GaAl3As3Sb in Amm2, orthorhombic was studied in LDA, where its enthalpy of formation equals -0.35 eV atom⁻¹.

Within optPBE-vdW, WRh2Al3 in P4/mmm, tetragonal is found to have an enthalpy of formation of -0.64 eV atom⁻¹.

Within PET-OMAD-S (machine-learned potential), ScMo5 in Cmmm is found to have an enthalpy of formation of 0.00 eV atom⁻¹.

Within SCAN, YPt4Ag in F-43m, cubic (remark: doubtful: it includes the strain energy of another functional's geometry) is found to have an enthalpy of formation of -0.88 eV atom⁻¹.

Within MS2, SrCa2Zr3N6 in C2/m, monoclinic (remark: doubtful: it includes the strain energy of another functional's geometry) is found to have an enthalpy of formation of -1.55 eV atom⁻¹.

AgSb3S6 in C2/m, monoclinic was studied in LDA, where its enthalpy of formation equals -0.24 eV atom⁻¹.

Within LDA, Li2ZnGeSe4 in I-42m, tetragonal (remark: doubtful: it includes the strain energy of another functional's geometry) is found to have an enthalpy of formation of -0.73 eV atom⁻¹.

Within GGA-PBEsol, bismuth selenide in P2_1/m, monoclinic is found to have an enthalpy of formation of -0.34 eV atom⁻¹. In the lab, Bi2Se3 (R-3m) shows a formation enthalpy of -33.5 kcal/mol (298 K, high-temperature calorimetry).